Computed values

crystal; functional; remark; result
amorphous Nb35La34Zr31 oxide; r2SCAN+rVV10; a learned potential made the glass; "specific heat capacity in the harmonic approximation at 500 K 0.482 J/(g K); specific heat capacity in the harmonic approximation at 600 K 0.497 J/(g K)"
non-crystalline ITZO (Zn:Sn:In = 38:33:29); r2SCAN+rVV10; a learned potential made the glass; "specific heat capacity in the harmonic approximation at 100 K 0.181 J/(g K); specific heat capacity in the harmonic approximation at 150 K 0.262 J/(g K); specific heat capacity in the harmonic approximation at 200 K 0.323 J/(g K); specific heat capacity in the harmonic approximation at 250 K 0.368 J/(g K); specific heat capacity in the harmonic approximation at room temperature 0.401 J/(g K); specific heat capacity in the harmonic approximation at 400 K 0.441 J/(g K)"
non-crystalline boron lithium silicon oxide (B0.6Li0.25Si0.15O1.325); r2SCAN+rVV10; a learned potential made the glass; "specific heat capacity in the harmonic approximation at 500 K 1.28 J/(g K); specific heat capacity in the harmonic approximation at 600 K 1.38 J/(g K)"
non-crystalline B0.708N0.292:H (28 at.% H, 2.017 g/cm3); r2SCAN+rVV10; a learned potential made the glass; "specific heat capacity in the harmonic approximation at 500 K 1.72 J/(g K); specific heat capacity in the harmonic approximation at 600 K 1.93 J/(g K)"